When F⁻-induced Si–C bond scission in SiF3–CH3 (low-k SiCOH cluster model) in aqueous solution (no further explicit waters, etchant at 1 mol/L, associative path) is calculated with DLPNO-CCSD(T)/CBS//B3LYP-D4 plus ωB97M-V/SMD solvation (remark: this method missed its lab check; with so few waters the separated reactants lie too high, so the etchant seems too reactive), the Gibbs energy of the reactant complex relative to the separated reactants (25 °C) is 16.3 kJ/mol and the Gibbs energy of the intermediate relative to the separated reactants (adduct, 25 °C) is -86.3 kJ/mol.
When SiF3N(CH3)2 adsorbed on Ni-terminated δ-Ni2Si(100) (axes b < a < c) is calculated with rev-vdW-DF2 (remark: this method missed its lab check on binding energies), the harmonic free energy of adsorption at 10 Pa (200 °C) is 0.31 eV, the harmonic free energy of adsorption at 10 Pa (300 °C) is 0.59 eV and the harmonic free energy of adsorption at 10 Pa (400 °C) is 0.87 eV.
We ran r2SCAN+rVV10 on the MnP-type NiSi(010) / one sheet of h-BN / MnP-type NiSi(010) junction (listed from the bottom up, matched at 3:16:3 surface cells, strained by up to 2%, each crystal's close-packed rows turned from the last one's by 10° then 10°, taking the sheet's zigzag rows) (remark: an idealized interface; a layer is distorted or partly rebuilt; a lower structure may exist) and found that its interlayer spacing (between the lower NiSi and the h-BN) is 3.31 Å, its shortest Si-B distance (between the lower NiSi and the h-BN) is 3.08 Å, its shortest Si-N distance (between the lower NiSi and the h-BN) is 2.95 Å, its shortest Ni-B distance (between the lower NiSi and the h-BN) is 2.62 Å and its shortest Ni-N distance (between the lower NiSi and the h-BN) is 2.15 Å.
We ran r²SCAN on an O atom (bonded to 1 In and 2 Ga; 3.56 Å from the defect) at interstitial H (charge -1; as a hydroxyl; nearest metals Ga at 2.5 Å, Ga at 2.7 Å, In at 2.8 Å, In at 3.0 Å and Ga at 3.2 Å) in amorphous 2:3:1 indium-gallium-zinc oxide (remark: not checked against measurements; a learned potential made the glass; it may ionize in a larger cell; metals trap two of the electrons, and in HSE06 such forms are almost never as stable as charge +1; without the cell's charged background, about 0.2 eV higher per unit of positive charge; with the core hole its sign may differ) and found that its initial-state O 1s binding-energy shift (relative to its element's mean in the defect-free film) is -0.48 eV and its initial-state O 1s binding-energy shift (relative to the same atom without the defect) is -0.02 eV.
When the aqueous cleavage of the Si-O bond of Si(OH)2-O in the ring Si(OH)2O(SiH2O)4 (a cluster model of SiO2) by acid hydrolysis with H3O⁺ (3 extra explicit H2O, [etchant] = 1 M, associative pathway) is calculated with r2SCAN-D4/SMD//B3LYP-D4 (remark: this method missed its lab check; probably too high, as the hydronium must stay beside the bond), the Gibbs energy barrier at 25 °C (largest rise from the reactants or any minimum reached first) is 82.3 kJ/mol and the log10 of the Eyring rate per bond in s⁻¹ (25 °C, 1 mol/L of etchant) is -1.6.
We ran r2SCAN+rVV10 on a free-standing (101) film of 5 cation layers cut from polar orthorhombic (Pmn21) HfO2 (indexed on a 3.4 × 5.1 × 3.8 Å cell, bare, faces named by its polarization as cut) (remark: not checked against measurements; the film left that phase as it relaxed, and what it became depends on the search) and found that its mean bond length of O bound to 2 cations (at the polarization's negative face) is 2.01 Å, its mean Bader charge of O bound to 2 cations (at the polarization's negative face) is -1.27 e, its mean bond length of O bound to 3 cations (at the polarization's negative face) is 2.08 Å and its mean Bader charge of O bound to 3 cations (at the polarization's negative face) is -1.31 e.
We ran PBE0-D3(BJ)//ωB97X-D3(BJ) on the electron-impact fragmentation of AlCl2(NH3) gas into the anion AlCl2⁻ and the cation NH3⁺ (remark: not checked against measurements) and found that its thermochemical threshold energy at 0 K is 8.99 eV.
When surface decomposition of SiClF3* to SiF3* + Cl* on the Si termination of NiSi2(111) is calculated with RPBE//rev-vdW-DF2 (remark: the reactant is unbound in this method, so this means little), the activation barrier from the adsorbed reactant is 1.01 eV.
When the reaction of OH⁻(aq) with the low-k SiOCH model cluster Si(OSiH3)2(OH)-CH3 that cleaves the Si–C bond (3 extra explicit H2O, [etchant] = 1 M, associative pathway) is calculated with ωB97M-V/SMD//B3LYP-D4 (remark: this method missed its lab check), the electronic energy of the reactant complex relative to the separated reactants is -83.2 kJ/mol, the electronic energy of the first transition state relative to the separated reactants (Si-O forms and H transfer) is -28.2 kJ/mol, the electronic energy of the intermediate relative to the separated reactants (adduct) is -64.6 kJ/mol, the electronic energy of the second transition state relative to the separated reactants (Si-C breaks and H transfer) is 58.6 kJ/mol and the electronic energy of the product complex relative to the separated reactants is -166.1 kJ/mol.
We ran ωB97M-V//ωB97X-D3(BJ) on the gas-phase dissociation C2H2⁺ → C2H + H⁺ (parent molecule: acetylene) (remark: not checked against measurements) and found that its dissociation energy at 0 K is 8.11 eV.
We ran rev-vdW-DF2 on an ordered monolayer of the sulfonic acid C18H38O3S (R-SO3H → RSO3* + H*, R = octadecyl, H* on a surface anion) on bare anatase TiO2(101) (remark: not checked against measurements; a small difference, which magnifies errors) and found that its reaction energy per added molecule (on going from 2.58 to 3.45 per nm², negative if favourable) is -2.9 eV and its reaction energy per added molecule (on going from 3.45 to 5.17 per nm², negative if favourable) is -2.4 eV.
When the reaction H* + H* → H2(g) (recombinative desorption) at neighbouring atoms of two dimers in one row (Si-H and Si-H) on strained Si(001)-2x1:H (+1.5% in-plane, negative for compression) (2.44 nm² supercell) is calculated with rev-vdW-DF2//r2SCAN+rVV10 (remark: r2SCAN+rVV10 missed its lab check on barriers), the activation barrier is 2.09 eV, the reverse barrier (from the adsorbed products) is -0.07 eV and the overall barrier (largest rise from any state to a later one, desorption included) is 2.22 eV.